Simulation summary

[r2SCAN+rVV10] CuAu(101) on Ta-ended Ta2N(10−11) (ε-Fe2N structure): work of separation = 3.76 J m-2, work of adhesion (lesser of the work of separation and twice the metal surface energy) = 2.81 J m-2, wetting angle θ = 0 °, equilibrium interfacial distance d0 = 1.64 Å